First-principles data

formula & symmetry & system & functional & remark & result \\
\hline
gaseous LaCp2(NHtBu) & - & - & PBE0-D3(BJ) & - & minimum La-C distance from the central atom to a ligand 2.798 Å; r$_{max}$(La–C), central atom to ligand 2.832 Å; La-N internuclear separation (center-ligand) 2.271 Å; intrinsic atomic orbital partial charge on the central lanthanum 1.15 e; QTAIM charge on the central La 1.94 e \\
(101) face of alpha-cristobalite SiO$_{2}$ carrying 4.9 hydroxyls per square nanometre as single silanols & - & adsorbed product of the step O-AlCl2* + H2O → O-AlCl(OH)* + HCl (earlier: AlCl3 monomer binds at O-H and loses Cl as HCl), 0.61 nm⁻² coverage & r2SCAN on r2SCAN+rVV10 geometries & the product may have lower forms & vacuum-level shift upon adsorption (vs. the adsorbate-free surface) 0.03 eV \\
gas-phase dissociative ionization e⁻ + SiF3(hfac) → SiF2(hfac) + F⁺ + 2 e⁻ & - & hfac: hexafluoroacetylacetonato & PBE0-D3(BJ)//ωB97X-D3(BJ) & not checked against measurements & thermochemical threshold at 0 K 21.64 eV \\
NbAs & I4$_{1}$md, no. 109 & freestanding (001) thin film (t = 1.18 nm), asymmetric slab of 8 atomic layers, ordered O adlayer (8.3 atoms/nm²) on the Nb-terminated top surface, 300 K, transport along the lower-conductivity in-plane <100> direction & r2SCAN & not checked against measurements & ballistic-limit G/W (chemical potential shift Δμ = -0.2 eV) 6.18 G₀/nm; ballistic-limit G/W (chemical potential shift Δμ = -0.1 eV) 5.16 G₀/nm; ballistic-limit G/W (chemical potential shift Δμ = +0.1 eV) 3.89 G₀/nm; ballistic-limit G/W (chemical potential shift Δμ = +0.2 eV) 3.77 G₀/nm \\
first intermediate in the aqueous cleavage of the Si-Si bond of SiH2(OH)-SiH2CH3 (a cluster model of carbon-doped silicon) by F⁻ & - & 3 further explicit waters, etchant at 1 mol/L, associative path; at this point: adduct & B3LYP-D4/C-PCM & - & Si–Si_LG distance (LG: leaving group) 2.357 Å; interatomic distance between Si and F in the new bond 1.899 Å; ∠(new ligand–central atom–leaving group) 85 deg \\
a-In–Ga–Zn–O with cation ratio In:Ga:Zn = 2:2:1 & - & In atom (with a share of the trapped electrons; neighbours O at 2.21, 2.21 and 2.26 Å; nearest metal In at 3.15 Å; 3.88 Å from the defect) at interstitial H (charge -1; as a hydroxyl; nearest metals In at 2.6 Å, In at 2.6 Å, In at 2.8 Å, Zn at 3.1 Å and In at 3.2 Å) & r2SCAN ΔSCF & not checked against measurements; a learned potential made the glass; metals trap two of the electrons, and in HSE06 such forms are almost never as stable as charge +1; includes a lasting rearrangement of the glass; without the cell's charged background, about 0.2 eV higher per unit of positive charge & ΔBE(In 3d) relative to the In mean in the defect-free film -0.22 eV \\
interstitial O atom in the vicinity of the a-HfO$_{2}$/a-InGaZn$_{4}$O$_{7}$ interface & - & 0.5 Å into the amorphous InGaZn4O7 from interface 1, bonded to 1 Ga + 1 Hf + 1 O at charge 0, bonded to 1 Ga + 1 Hf + 2 Zn at charge -2 & HSE06 & one site in one model & total spin moment in charge state -2 0.00 μ_B; closest-neighbor bond length of the O atom, to Ga, charge state -2 1.905 Å; atomic charge of O in the intrinsic atomic orbital basis, charge state -2 -1.03 e \\
gas-phase dissociation WF6(NMe3)⁺ (in loosely held pieces) → WF6 + NMe3⁺ & - & - & ωB97M-V//ωB97X-D3(BJ) & not checked against measurements & ΔE$_{diss}$(0 K) 0.24 eV \\
a vacancy of B beside an adatom of H in free-standing monolayer h-BN & - & - & r2SCAN+rVV10+SOC & the conduction band edge is a weakly bound state; an unsure charge correction; such values missed their lab check & (−/2−) double acceptor level below the conduction band -0.03 eV \\
vapor-phase conversion of Ru(C$_{6}$H$_{6}$) into Ru(C$_{2}$H$_{5}$)(C$_{6}$H$_{6}$)I via CH$_{3}$CH$_{2}$I oxidative addition & - & - & ωB97X-V & - & Hirshfeld stockholder charge of the first reactant's ruthenium atom 0.20 e \\
gas-phase dissociative electron attachment e⁻ + ZrCpMe2 → ZrCpMe⁻ + CH3 & - & - & PBE0-D3(BJ)//ωB97X-D3(BJ) & not checked against measurements; a ground state's spin is unsure & thermochemical threshold at 0 K 2.35 eV \\
amorphous In-Ga-O with In:Ga = 3:1 & - & In atom (with a share of the trapped electrons; neighbours O at 2.17, 2.25, 2.26, 2.28 and 2.42 Å; nearest metal In at 3.11 Å; 3.41 Å from the defect) at interstitial H (charge -1; as a hydroxyl; nearest metals In at 2.5 Å, In at 2.5 Å, In at 2.8 Å, In at 3.0 Å and In at 3.1 Å) & LAK on r2SCAN geometries & such values missed their lab check, which had only other elements; a learned potential made the glass; it may ionize in a larger cell; metals trap two of the electrons, and in HSE06 such forms are almost never as stable as charge +1; includes a lasting rearrangement of the glass & ¹¹⁵In quadrupolar coupling constant C_Q -179 MHz; η$_{Q}$ 0.74 \\
Mo_2 cluster on the clean Ti-terminated TiN(111) surface & - & lowest-energy isomer identified, without surface reaction & r2SCAN+rVV10 & this method missed its lab check; the program warned about an electronic state; the slab's magnetism may be an artefact & E$_{b}$/n relative to isolated adatoms (positive = attractive) 0.72 eV; dissociation energy for loss of one atom as an isolated adatom 1.44 eV; E$_{f}$/atom, referenced to the bulk metal 1.29 eV; E$_{b}$/n relative to isolated gas-phase atoms (positive = bound) 4.69 eV \\
gas-phase dissociative electron attachment e⁻ + HfEtCl → HfCl⁻ + C2H5 & - & - & B2GP-PLYP-D3(BJ)//ωB97X-D3(BJ) & not checked against measurements; the spin-orbit correction may lower a closed shell slightly too much & thermochemical threshold at 0 K 2.59 eV \\
amorphous In$_{2}$O$_{3}$ & - & O atom (bonded to 4 In; 3.10 Å from the defect) at interstitial H (charge -1; as a hydroxyl; nearest metals In at 2.6 Å, In at 2.7 Å, In at 3.0 Å, In at 3.1 Å and In at 3.2 Å) & LAK on r2SCAN geometries & such values missed their lab check; a learned potential made the glass; it may ionize in a larger cell; metals trap two of the electrons, and in HSE06 such forms are almost never as stable as charge +1; includes a lasting rearrangement of the glass & oxygen-17 quadrupolar coupling C_Q 2.09 MHz \\
gaseous As(NH2) & - & name: amidoarsenic & ωB97X-D3(BJ) & a ground state's spin is unsure & harmonic vibrational frequency of mode 1 of 6 (ascending order) 453 1/cm; harmonic vibrational frequency of mode 2 of 6 (ascending order) 715 1/cm; harmonic vibrational frequency of mode 3 of 6 (ascending order) 829 1/cm; harmonic vibrational frequency of mode 4 of 6 (ascending order) 1572 1/cm; harmonic vibrational frequency of mode 5 of 6 (ascending order) 3564 1/cm; harmonic vibrational frequency of mode 6 of 6 (ascending order) 3666 1/cm \\